r²SCAN gives a (103) slab of FeRh2Zn (P4/mmm) a surface formation energy of 2.22 J m⁻².
r²SCAN predicts that a (11-23) slab of As6Cu5RhSr6 (P-62m) has a surface formation energy of 0.96 J m⁻².
r2SCAN+rVV10 predicts that a (130) slab of SbTe2Zn3 (Cmc2_1) has a surface formation energy of 0.36 J m⁻².
r2SCAN+rVV10 predicts that a (211) slab of Cu2NaS4Sb (I-4) has a surface formation energy of 0.49 J m⁻².
r²SCAN gives a (010) slab of Ga2N8SiSn2Zn3 (Pc) a surface formation energy of 1.77 J m⁻².
r²SCAN predicts that a (31-41) slab of O6SrTeV (P312) (remark: may be polar) has a surface formation energy of 0.58 J m⁻².
r²SCAN gives a (01-15) slab of Ga4O16Ti7 (R-3m) a surface formation energy of 0.56 J m⁻².
r²SCAN gives a (112) slab of Mg2N2Zn (Ibam) a surface formation energy of 1.31 J m⁻².